{"compound": "AlAsO4", "space_group": "I-4", "method": "PBEsol", "electron effective mass [m_0]": 0.59}
{"compound": "TlMgAg4La2", "space_group": "P4/mmm", "method": "PET-MAD-S 1.6 (machine-learned potential)", "formation enthalpy [eV per atom]": -0.27}
{"compound": "ordered YGa0.5In0.5N2", "space_group": "Cm", "method": "PET-OMAD-S+D3(BJ) (machine-learned potential)", "formation enthalpy [eV per atom]": -0.99}
{"compound": "Sn2ZrN4", "space_group": "P21/m", "system": "under 5 GPa", "method": "PBEsol", "calculated minimum vertical band gap [eV]": 1.127}